{"formula": "kyanite-type Al₂GeO₅", "case": "Geᵢ defect", "xc": "DD-RSH-CAM", "remark": "further charges may be stable", "E(4+/2+) - E_VBM [eV]": 4.73, "E_CBM - E(4+/2+) [eV]": 3.39, "E(2+/0) - E_VBM [eV]": 6.19, "E_CBM - E(2+/0) [eV]": 1.93}
{"formula": "La₂Zn₂O₅", "sg": "#62", "case": "N_O defect, site 4c at 0.4 0.25 0.88", "xc": "HSE06", "remark": "further charges may be stable", "E(0/-) - E_VBM [eV]": 0.36, "E_CBM - E(0/-) [eV]": 3.04}
{"formula": "alpha-Si₃N₄", "case": "K_Si defect, site 6c at 0.08 0.51 0", "xc": "r2SCAN with HSE06 band edges", "remark": "further charges may be stable", "E(0/-) - E_VBM [eV]": 1.37, "E_CBM - E(0/-) [eV]": 4.76, "E(-/2-) - E_VBM [eV]": 3.13, "E_CBM - E(-/2-) [eV]": 3.00, "E(2-/3-) - E_VBM [eV]": 3.49, "E_CBM - E(2-/3-) [eV]": 2.64}
{"formula": "Sr₂GaNbO₆", "sg": "#87", "case": "Nb_Ga defect", "xc": "HSE06", "E(2+/+) - E_VBM [eV]": 3.81, "E_CBM - E(2+/+) [eV]": 1.14, "E(+/0) - E_VBM [eV]": 4.09, "E_CBM - E(+/0) [eV]": 0.87, "E(0/-) - E_VBM [eV]": 4.26, "E_CBM - E(0/-) [eV]": 0.70}
{"formula": "BaP₁₀", "sg": "#36", "case": "C_P defect, site 4a at 0 0.45 0.94", "xc": "HSE06", "E(+/0) - E_VBM [eV]": 0.15, "E_CBM - E(+/0) [eV]": 1.80, "E(0/-) - E_VBM [eV]": 0.63, "E_CBM - E(0/-) [eV]": 1.32}
{"formula": "ordered Mg₀.₇₅Zn₀.₂₅S", "sg": "#215", "case": "S_Zn defect", "xc": "r2SCAN with HSE06 band edges", "E(-/2-) - E_VBM [eV]": 2.70, "E_CBM - E(-/2-) [eV]": 1.40}
{"formula": "CaGeSiO5", "sg": "C2/c", "case": "Fe on Ge's site", "xc": "r2SCAN with HSE06 band edges", "remark": "further charges may be stable", "E(+/0) - E_VBM [eV]": 1.19, "E_CBM - E(+/0) [eV]": 4.53, "E(0/-) - E_VBM [eV]": 2.47, "E_CBM - E(0/-) [eV]": 3.25, "E(-/2-) - E_VBM [eV]": 4.91, "E_CBM - E(-/2-) [eV]": 0.81}
{"formula": "Li₃NbO₄", "sg": "#13", "case": "Liᵢ defect", "xc": "HSE06", "remark": "further charges may be stable", "E(+/0) - E_VBM [eV]": 4.58, "E_CBM - E(+/0) [eV]": 0.90}
{"formula": "ZrSi2O6", "sg": "C2/c", "case": "Si on Zr's site", "xc": "DD-RSH-CAM", "E(2+/+) - E_VBM [eV]": 0.90, "E_CBM - E(2+/+) [eV]": 8.28, "E(+/0) - E_VBM [eV]": 2.20, "E_CBM - E(+/0) [eV]": 6.98}
{"formula": "Tc₃Se₄I", "sg": "#14", "case": "V_I defect", "xc": "r2SCAN+rVV10 with HSE06 band edges", "E(+/0) - E_VBM [eV]": 0.70, "E_CBM - E(+/0) [eV]": 0.75, "E(0/-) - E_VBM [eV]": 1.08, "E_CBM - E(0/-) [eV]": 0.36}
{"formula": "fluorite CaF₂", "case": "Na_Ca–Y_Ca", "xc": "PBE0", "E(+/0) - E_VBM [eV]": 1.24}
{"formula": "AgGaSiSe₄", "sg": "#82", "case": "Hᵢ defect", "xc": "r2SCAN+rVV10 with HSE06 band edges", "E(+/-) - E_VBM [eV]": 1.43, "E_CBM - E(+/-) [eV]": 1.22}